DFT results

With PBEsol, we obtain for a neutral Y-on-Sc antisite (Y<sub>Sc</sub>) (site 2 of 2) in Al2 In1 N6 Sc2 Y1 [P1] (36-atom host supercell) a theoretical max. energy gap near E<sub>F</sub> of 2.394 eV and a theoretical energy separation between the highest filled and lowest empty states of 2.394 eV.
With SevenNet-l3i5 (machine-learned potential), we obtain for Mo4 Ta1 [Fmmm] an average volume per atom of 16 Å³ per atom.
Calculations on a rock-salt TaC(001) slab (6.7 Å thick film) with PBEsol yield a surface energy of 1.8 J m-2. As measured, TaC (phase not stated) has a mean surface energy of 1.29 J/m² (1373 K).
With rev-vdW-DF2, we obtain for C1 Ge1 [P-6m2] (remark: without LO-TO splitting) a highest optical phonon frequency at Γ of 842 cm-1.
Calculations on Ac [Fm-3m] with r²SCAN+rVV10 yield an average volume per atom of 45 Å³ per atom.
With r2SCAN, we obtain for Mo1 Se1 Te1 [R3m] (remark: doubtful: it includes the strain energy of another functional's geometry) a formation energy of -0.5 eV atom⁻¹.
With r²SCAN+rVV10, we obtain for an ordered MgS<sub>0.5</sub>Se<sub>0.5</sub>(110) slab [P4/mmm] (13.3 Å thick film) a theoretical minimum direct band gap of 2.890 eV.
With optB88-vdW, we obtain for a sheet of Sb2 Se2 Te1 [R3m] (2L) (remark: doubtful) an ionization potential of 5.6 eV.
Calculations on Mg2 Zn1 [C2/c] with PBE yield a lattice constant a of 8.918 Å, a b-axis length of 5.298 Å, a c-axis lattice parameter of 5.955 Å, a D<sub>calc</sub> of 3.218 g cm⁻³, a mean nearest-neighbor separation of 2.919 Å and an interaxial angle β in the conventional cell of 123.2 degrees.
Calculations on a monoclinic NaOH(110) slab (9.4 Å thick film) with LDA yield an EA of 1.7 eV.
With r2SCAN, we obtain for the (0001) surface of beta-Sn3N4 [P63/m] (8.6 Å film) an EA of 5.6 eV.
With PBE, we obtain for Sn-site Sb (Sb<sub>Sn</sub>) (site 2 of 2) in ordered Sn<sub>0.5</sub>Si<sub>0.5</sub>O<sub>2</sub> [P2] (sublattice concentration 1/6) a total magnetization of the cell of 0.926 Bohr magnetons and a largest local magnetic moment (spin contribution) of 0.197 Bohr magnetons.